Crystal & Case & Method & Remark & Shift of the vacuum level from the unmodified surface, relative to the potential deep in the slab [eV] \\
\hline
Ge(100)-(2×1), with one H on each dimer atom, after adsorbing 2.3 HF per nm² & 1.28 nm² cell & r2SCAN+rVV10 & a rebuilt layer, which a real surface needn't reach; this method missed its lab check on level shifts & 0.47 \\
3.7 I/nm² adsorbed on the initially bare 4H-SiC (11-20) surface & in-plane supercell area: 1.07 nm2 & RPBE//r2SCAN+rVV10 & r2SCAN+rVV10 missed its lab check on level shifts & -0.22 \\
β-Si$_{3}$N$_{4}$(0001) (6.0 OH nm⁻², 6.0 NH nm⁻²) covered with 0.7 nm⁻² of adsorbed HCl & in-plane supercell area: 1.50 nm2 & rev-vdW-DF2//r2SCAN+rVV10 & the starting surface has a lower form & 0.40 \\
diamond(111), with one H on each top C atom, after adsorbing 2.3 H per nm² & 0.88 nm² cell & RPBE//r2SCAN+rVV10 & a rebuilt layer, which a real surface needn't reach; r2SCAN+rVV10 missed its lab check on level shifts & -0.09 \\